With r2SCAN meta-GGA, we obtain for the (001) face of CaLa₄N₄ (I4/m) (d_slab = 10.5 Å) a calculated band gap of 0.00 eV.
With SCAN+rVV10, we obtain for Cr₇MoTa₄ (P2/m) (dopants far apart) a near-Fermi-level density of states (DOS, window half-width ≈ 0.4 eV) of 0.979 states/eV per atom.
Calculations on Ga₂MnNi₅ (Fmmm) with DFT (PBEsol) yield a near-Fermi-level density of states (DOS, window half-width ≈ 0.4 eV) of 0.796 states/eV per atom, a spin polarisation near the Fermi level of 8.78 % and a largest on-site spin moment of 3.272 μB.
Calculations on the (112̄0) face of KTe (P6₃/mmc) (d_slab = 11.1 Å) with HSE12 yield a calculated smallest direct gap of 1.887 eV.
With r2SCAN meta-GGA, we obtain for the (101) face of Au₃Ca₂Sr (P4/mmm) (d_slab = 10.3 Å) a mean nearest-neighbour (NN) spacing of 3.025 Å, an extent of the slab's atomic coordinates along the surface normal of 8.850 Å and a shortest interatomic distance of 2.937 Å.
With r2SCAN meta-GGA, we obtain for As incorporated on the Te sublattice (site 3 of 4) in Cd₃SeTe₂ (Cm) (1 of 12 replaced) an energy of substitution of 1.65 eV.
With r2SCAN meta-GGA, we obtain for the (100) face of Ta₄Ti₄W₃ (C2/m) (d_slab = 14.4 Å) a surface formation energy of 2.22 J m⁻².
Calculations on Mn incorporated on the W sublattice in CaO₄W (C2/c) (1 of 4 replaced) with DFT (PBEsol) (remark: doubtful: it relaxed to a cell whose proportions differ from the given one's by over 8%) yield a calculated largest gap near E_F of 1.484 eV and a calculated HOMO-LUMO gap of 0.080 eV.
Calculations on a neutral Lu vacancy in AlLuO₃ (Imma) (pure-element reservoirs, 40-atom supercell) with optB88-vdW (remark: doubtful: it includes the strain energy of another functional's geometry) yield a formation energy of 12.54 eV.
Calculations on BiCd₄Na₄P₂Sb (Pm) with DFT (PBEsol) yield a mean Sb–neighbor distance (8 nearest neighbors) of 2.952 Å and a mean Bi–neighbor distance (8 nearest neighbors) of 2.983 Å.
Calculations on TaW3S5Se3 (P3m1) with rVV10 yield a near-Fermi-level density of states (DOS, window half-width ≈ 0.4 eV) of 0.203 states/eV per atom.
With HSE06 hybrid DFT, we obtain for La incorporated on the Y sublattice in CuSiY (P6₃/mmc) (1 of 8 replaced) a near-Fermi-level density of states (DOS, window half-width ≈ 0.4 eV) of 0.263 states/eV per atom.
Calculations on In incorporated on the Al sublattice (site 2 of 2) in Al₃NbPt₁₂ (P4/mmm) (1 of 6 replaced) with r2SCAN meta-GGA yield a lattice constant a of 3.934 Å, a lattice constant c of 15.67 Å, an average bond length at the dopant site (12 nearest neighbors) of 2.821 Å and a change in average atomic volume of 1.218 %.
With HSE06 hybrid DFT, we obtain for a film, in (101̄0) orientation, of Br₆NaRb₂Rh (ca. 13 Å thick, in the ordered crystal's own setting, outermost Rb sites occupied by K) an ionization potential of 6.62 eV.
With HSE06 hybrid DFT, we obtain for an isolated sheet of CrInS₃ (Cmc2₁) (2-layer) an ionization potential of 6.70 eV.
With HSE06 hybrid DFT, we obtain for C incorporated on the N sublattice in Ga₂In₂NSb₃ (C2) (1 of 4 replaced) a calculated HOMO-LUMO gap of 0.000 eV.